{"compound": "calcium rhodium fluoride CaRhF6", "space_group": "R-3, #148", "method": "HSE06", "remark": "doubtful: it includes the strain energy of another functional's geometry", "ΔEf [eV/atom]": -2.6}
{"compound": "lanthanum titanium oxide LaTiO3", "space_group": "P63/mmc, #194", "method": "SevenNet-0 (machine-learned potential)", "ΔEf [eV/atom]": -3.1}
{"compound": "ZrTiV3Pt intermetallic", "space_group": "R3m, #160", "method": "vdW-DF-C09", "remark": "doubtful: it includes the strain energy of another functional's geometry", "ΔEf [eV/atom]": -0.4}
{"compound": "Ba4PtSI2", "space_group": "P2/m", "method": "HSE06", "remark": "doubtful: it includes the strain energy of another functional's geometry", "ΔEf [eV/atom]": -1.6}